Calculated properties

aminated monoclinic HfO2(001), with 3.8 bridging NH2 and 3.8 bridging OH per nm², then modified (NH2 replaced by Cl: 3.8 per nm²), recoil ejection of HfCl from the surface, kick along the outward normal to the group HfCl as a whole with ligands that it shared with its neighbours, which has 5 Hf-O and 1 Cl-Hf bonds to the surface and whose Hf lies 2.26 Å below the highest atom, 1.06 nm² cell at 0 K by r2SCAN molecular dynamics (remark: not checked against measurements; may be off, as the trajectory didn't conserve energy well) → residual outward E_trans of escaped HfClO(OH) (est., E_recoil = 14.53 eV) 0.80 eV